PBEsol ΔSCF on r2SCAN+rVV10 geometries predicts that a surface Hf atom (bonded to 3 O, 4 F and H; 2.1 Å below the adsorbate-free surface's top heavy atom) beside intact adsorbed SiH2(NHtBu)2 on fluorinated monoclinic HfO2(-111) surface (18.3 F/nm²) (adsorbed at a surface density of 0.76 × 10¹⁴ per cm²) (remark: its lab check passed, but had no case like this; the surface is metastable, as it has a lower form; its calibration, in a metal, may not carry over; a bond of the surface opens; less sure, as electrons probably drifted into a level that the hole pulls down; less sure for a transition metal in a compound) has a core-level Hf 4f7/2 binding energy (from the vacuum level of the adsorbate-free surface, calibrated to one measured line) of 23.84 eV.